DFT results

r²SCAN+rVV10 run on SiH(NMe2)3 adsorbed on bare α-quartz SiO2(0001), closed by siloxane bridges, molecular adsorbate, areal density 0.70 nm⁻² (remark: not checked against measurements) finished: electronic adsorption energy ΔE_ads, exothermic negative = -0.54 eV
RPBE-D3//r²SCAN+rVV10 run on HfI4 adsorbed on bare α-Al2O3(0001), coverage 0.73 per nm², intact (remark: not checked against measurements; at best metastable, as a reacted form is lower in r2SCAN+rVV10) finished: electronic adsorption energy ΔE_ads, exothermic negative = -3.67 eV
RPA+rSE@PBEsol//r²SCAN+rVV10 run on SiH4 on clean Si(111)-(2×2) with adatoms and rest atoms, molecular adsorbate, areal density 0.65 nm⁻² (remark: not checked against measurements) finished: electronic adsorption energy ΔE_ads, exothermic negative = -0.22 eV
ωB97M-V//r²SCAN+rVV10 run on InMe3 adsorbed on chlorinated monoclinic HfO2(-111), with 2.3 terminal Cl and 6.9 bridging Cl per nm², molecular adsorbate, areal density 0.76 nm⁻² (remark: not checked against measurements; at best metastable, as a reacted form is lower in r2SCAN+rVV10) finished: electronic adsorption energy ΔE_ads, exothermic negative = -0.62 eV